| Compound | Space group | System | Theory | Remark | Result |
|---|---|---|---|---|---|
| Sc4O3S3 | No. 155 | - | DFT (PBE) | - | bulk modulus B_0 115 GPa |
| FeSi-type RuSi | P213 | neutral Ru vacancy, 32-atom cell, Si-rich | LAK | doubtful: it includes the strain energy of another functional's geometry | ΔE_f 0.50 eV |
| TaHfSe4 | - | substitutional chlorine on the selenium site (ClSe) (next to 1 Hf and 2 Ta) in a sheet, Cl doping level: 4.17% | DFT (PBEsol) | - | electron work function 5.12 eV |
| A7 elemental antimony | - | (0001) face, film thickness 7.4 Å | WC | doubtful: the k-mesh, or the interpolation on it, may be too coarse | near-Fermi-level density of states (DOS, window half-width ≈ 0.2 eV) 0.093 states/eV per atom |
| SnPbSTe | No. 160 | (11-20) face, film thickness 8.6 Å | r2SCAN+rVV10 | - | IP 4.66 eV |
| AgBiS | Pnma | - | DFT (PBE) | - | ΔE_f -0.07 eV per atom |
| ordered inverse spinel dizinc titanate | - | substitutional gold on the zinc site (AuZn) (6-fold site), on 1 of 8 sublattice sites | DFT (r2SCAN) | - | cell spin magnetic moment 0.999 μ_B; maximum site-projected spin moment 0.499 μ_B |
| ZrHf3TeS4Se3 | No. 8 | - | r2SCAN+D3(BJ) | - | ΔE_f -1.65 eV per atom |